Within r²SCAN+rVV10, the band of the O-H stretch of weakly hydrogen-bonded OH bonded to Ga and In (one mode per cell) at the reacting site after the step O-H* + Si(OEt)4 → O-Si(OEt)3* + EtOH on amorphous InGaZnO4 with 6.9 OH/nm² (1.2 nm² cell) (remark: not checked against measurements; one small patch, and a learned potential made the glass; the product may have lower forms) is found to have an infrared intensity (per cell, field normal to the surface) of 24 km/mol.
MoO2F2* on NH-precovered Mo(110), 10.7 NH nm⁻² (1.12 nm² cell) was studied in rev-vdW-DF2 (remark: this method missed its lab check on clean surfaces; the layer rearranges into a higher form than its reference, and a lower one may exist; it may split as it lands), where its change in adsorption energy from the clean surface (positive if weaker) equals 1.32 eV.
A hydroxyl's O at interstitial H (charge -1; with two electrons trapped on metals) in In-Zn-O in the amorphous phase (In:Zn at. ratio 1:1) was studied in LAK on r²SCAN geometries (remark: such values missed their lab check; a learned potential made the glass; most sites may ionize in a larger cell; some sites aren't minima in HSE06; most sites include a lasting rearrangement of the glass; most sites are probably less stable than at charge +1), where its size of the quadrupole coupling C_Q of ¹⁷O (mean over 30 sites) equals 5.46 MHz, its size of the quadrupole coupling C_Q of ¹⁷O (lowest of 30 sites) equals 2.93 MHz, its size of the quadrupole coupling C_Q of ¹⁷O (highest of 30 sites) equals 6.85 MHz, its scatter (1σ) of the size of the quadrupole coupling C_Q of ¹⁷O (over 30 sites) equals 1.14 MHz, its size of the quadrupole coupling C_Q of ¹⁷O (mean over the 4 sites where it's bonded to 2 In) equals 6.10 MHz and its size of the quadrupole coupling C_Q of ¹⁷O (mean over the 8 sites where it's bonded to 2 In and 1 Zn) equals 4.99 MHz.
Nb diffusion along the coincidence interface of Cu(111) with β-Si3N4(0001) (matched at 9:1 surface cells, rotated by 0°, Si3N4 strained by -0.3% and -0.3%) was studied in GGA-PBEsol (remark: the same calculation in r2SCAN missed its lab check; an idealized interface; may depend on the cell's width), where its activation energy in the easiest direction minus the bulk's equals -0.07 eV and its activation energy in the easiest direction minus the bulk's, plus the segregation energy equals -0.76 eV.
the reaction Si(OH)3-OSn(OH)3 + H2O assisted by H3PO4 (aqueous Si–O cleavage, Sn silicate cluster model) (3 further explicit waters, etchant at 1 mol/L, an alternative to the lowest path found, associative path) was studied in r²SCAN-D4/SMD//B3LYP-D4 (remark: this method missed its lab check; the metal has fewer neighbors than in many solids, so may react far more easily than its film; the metal may hold too few waters; forms with a further bridge, which can be much lower, were left out), where its Gibbs energy barrier at 25 °C (largest rise from the reactants or any minimum reached first) equals 63.8 kJ/mol.
gaseous TiCl3(NHMe) (name: trichloro(methylamido)titanium) was studied in binary-encounter-Bethe (BEB) theory on G0W0 levels//ωB97X-D3(BJ) (remark: not checked against measurements), where its total electron-impact ionization cross section at 12 eV equals 0.272 Å², its total electron-impact ionization cross section at 15 eV equals 2.71 Å², its total electron-impact ionization cross section at 20 eV equals 7.26 Å², its total electron-impact ionization cross section at 30 eV equals 13.4 Å², its total electron-impact ionization cross section at 50 eV equals 18.2 Å² and its total electron-impact ionization cross section at 70 eV equals 19.1 Å².
Within r²SCAN+rVV10, the etch step (*O)3SnF + HF(g) → (*O)2SnF2···*OH (HF adding across the Sn-O back bond; Sn in place of the reacting Si atom) on hydroxylated α-cristobalite SiO2(101) (4.9 OH/nm², single silanols) (1.63 nm² cell) (remark: this method missed its lab check on barriers; the product has a lower form) is found to have a reverse barrier of 0.51 eV.
Within ωB97M-V/C-PCM//B3LYP-D4 with no outer waters, the aqueous complexation reaction [Ce(H2O)8]³⁺ + H2P2O7²⁻ = [Ce(H2P2O7)(H2O)7]⁺ + H2O (ligand, in any protonation state: pyrophosphate) (remark: the same calculation in ωB97M-V/SMD missed its lab check) is found to have a log10 of the binding constant at 25 °C of 27.5.
Within optB88-vdW//rev-vdW-DF2, H2O2 adsorbed on the Pt(111) surface (remark: the same calculation in rev-vdW-DF2 missed its lab check; some starts fell apart, so it may be short-lived) is found to have an adsorption energy (negative if bound) of -0.52 eV and a formation energy (against H2O(g) and H2(g)) of 2.88 eV.
Within HSE06 on r²SCAN geometries, an extra Rh atom in amorphous MgSiO3 (mean over cells' lowest sites) (remark: not checked against measurements; a learned potential made the glass) is found to have a transition level above valence band (+3/+2) of 1.61 eV, a transition level above valence band (+2/+1) of 1.84 eV, a transition level above valence band (+1/0) of 3.66 eV and a transition level above valence band (0/-1) of 3.82 eV.
Within r²SCAN+rVV10, SnS2 (space group P-3m1) (1T polytype, in shear on (0001) along [2-1-10], other stresses relaxed) (remark: not checked against measurements; the indices depend on the axes' setting, which may be turned 180° about c from the usual one) is found to have an engineering shear strain at the peak stress of 7.8 %.
A defect pair of Au on a lattice site and C at an interstitial site (Au_Si–C_i) in c-Si (net spin 2 μB at charge +1 and 1 μB at charge 0) was studied in r²SCAN (remark: the same atoms are lower as another defect; the spin is unsure; such values missed their lab check), where its emission width at 0 K (electron capture at charge +1) equals 0.09 eV.
the reaction 2 Ni(iPr-dad)2(g) + 3 AlI3(g) → Ni2Al3(s) + 8 CH3CCH(g) + 8 HCN(g) + 15/2 H2(g) + 9 HI(g) (iPr-dad: 1,4-diisopropyl-1,4-diazabutadiene) was studied in r²SCAN+rVV10//rev-vdW-DF2 (remark: this method missed its lab check, putting depositions too far uphill), where its electronic reaction energy equals 40.76 eV, its reaction free energy with each gas at 1 bar (200 °C) equals 16.32 eV, its reaction free energy with each gas at 1 bar (300 °C) equals 12.09 eV and its reaction free energy with each gas at 1 bar (400 °C) equals 7.85 eV.
Within r²SCAN+rVV10, a (001) superlattice composed of the perovskites SrTiO3 and SrHfO3 (3 and 1 cation planes in turn, stress-free, space group Pc, pseudocubic axes a ≤ b) (remark: not checked against measurements; functionals disagree on how polar it is; its symmetry isn't settled; omits the quantum motion that keeps real SrTiO3 non-polar) is found to have a mean polar displacement of Ti along a of 0.077 Å, a mean polar displacement of Ti along b of 0.077 Å and a mean polar displacement of Ti along c of 0.003 Å.
An O atom (bonded to 4 Zn; 3.11 Å from the defect) at an O vacancy (charge +2; the missing O was bonded to 2 Ga and 2 Zn; nearest metals Zn at 2.1 Å, Ga at 2.2 Å, Ga at 2.5 Å, Zn at 2.6 Å and Zn at 3.1 Å) in amorphous Ga-Zn oxide (Ga:Zn = 1:2) was studied in HSE06 on r²SCAN geometries (remark: such values missed their lab check; a learned potential made the glass; includes a lasting rearrangement of the glass), where its quadrupole coupling C_Q of ¹⁷O equals 2.00 MHz.
Within PBEsol on HSE06 geometries, vanadium substituting for Hf in HfSiO4 (space group I41/amd) (charge 0, spin 1/2, about D2d symmetry, nucleus: V with 8 O at 2.05 to 2.17 Å, part of the defect and with the most spin) (remark: transition-metal guests' couplings missed their lab check; the orbital term is left out, and may be large) is found to have an isotropic ⁵¹V hyperfine coupling a of -142 MHz and an axial ⁵¹V hyperfine coupling b (A∥ = a + 2b) of -103 MHz.